Computed values

crystal & space group & system & theory & remark & result \\
\hline
TiHfCN & R3m & neutral N vacancy, 28-atom cell & DFT-PBE & - & N(E) within ~0.4 eV of EF 0.270 states/eV per atom \\
WSiC2 & P3m1 & Sc substituting for W (site 1 of 3), 16.7% Sc & PW91 & - & N(E) within ~0.4 eV of EF 0.375 states/eV per atom \\
Ti6AlTlN2 & Fm-3m & - & DFT-PBE & doubtful & N(E) within ~0.4 eV of EF 1.036 states/eV per atom \\
Nb4WCN4 & #156 & V_{Nb}⁰ (site 2 of 4), 40-site supercell & DFT-r2SCAN & - & N(E) within ~0.4 eV of EF 0.145 states/eV per atom \\
W & Im-3m & Nb substituting for W, 6.25% Nb & DFT-PBEsol & doubtful: the k-mesh, or the interpolation on it, may be too coarse & N(E) within ~0.4 eV of EF 0.448 states/eV per atom \\
A7 phosphorus & - & - & LDA (VWN) & - & N(E) within ~0.4 eV of EF 0.186 states/eV per atom \\
TiMoC & #156 & - & DFT-PBEsol & - & N(E) within ~0.4 eV of EF 0.610 states/eV per atom \\
CuBiO3 & #167 & - & DFT-PBE & - & N(E) within ~0.4 eV of EF 0.628 states/eV per atom \\
PdZnAl4 & I222 & Mg substituting for Zn, under -1.2% of biaxial strain in the (100) plane, 1 in 4 & AM05 & - & N(E) within ~0.4 eV of EF 0.354 states/eV per atom \\
Sr2RuFeO6 & #225 & N_{O}, with 8.33% nitrogen & TPSS & not the ground state & N(E) within ~0.4 eV of EF 0.337 states/eV per atom; spin polarization near the Fermi level 4.24 %; M_tot per cell 10.47 μB; maximum site-projected spin moment 3.651 μB \\
Mo6GaAl & Pm-3 & - & revPBE & - & N(E) within ~0.4 eV of EF 0.439 states/eV per atom \\
CoNiGe2Si2 & #160 & Pd_{Co}, 1-in-4 replacement & DFT-PBE & - & N(E) within ~0.4 eV of EF 0.297 states/eV per atom \\
ordered AgAsS1.5Te1.5 & #8 & - & DFT-PBE & - & N(E) within ~0.4 eV of EF 0.306 states/eV per atom \\
TiNbCN & R3m & neutral Nb vacancy, 28-atom cell & optB86b-vdW & - & N(E) within ~0.4 eV of EF 0.296 states/eV per atom \\
Ti2Nb2CN3 & #139 & - & DFT-PBEsol & - & N(E) within ~0.4 eV of EF 0.419 states/eV per atom; TiNbN2–TiNbC2 mixing energy (P4/mmm endmembers as reference) -27.87 meV atom⁻¹ \\
TiMoTe4 & P-6m2 & Bi substituting for Te (next to 3 Ti), 1 in 16 & DFT (LDA) & - & N(E) within ~0.4 eV of EF 0.505 states/eV per atom \\